r2SCAN+rVV10 predicts that the (112) surface of tetragonal Tl5Se2I in I4/mcm, No. 140 (terminated by a half-occupied layer of Tl, with Tl beneath) has an E_surf of 0.31 J m⁻².